Calculated properties

low-density a-InGaZnO$_{4}$ (ρ = 4.75 g/cm³), In atom (neighbours O at 2.09, 2.18, 2.19, 2.34, 2.34 and 2.40 Å; nearest metal Ga at 2.99 Å; 5.04 Å from the defect) at an O vacancy (charge +1; the missing O was bonded to 2 In and 1 Zn; nearest metals In at 2.1 Å, Zn at 2.5 Å, In at 2.5 Å, Ga at 3.1 Å and Ga at 3.6 Å) by r²SCAN (remark: a learned potential made the glass; this form is never the stable one in HSE06) => s contribution to the local spin moment in the PAW sphere 0.008 electrons, atomic p spin population (PAW sphere) 0.006 electrons, d contribution to the atomic spin moment inside the PAW sphere 0.001 electrons